SnSiO4 in Cmmm, pressure: 8 GPa by rigid-ion Morse (force field) => cell volume per atom 9.8 Å³ per atom
ZrN in P63/mmc by PBE => density of electronic states g(E) within roughly 0.2 eV on either side of the Fermi level 0.345 states/eV per atom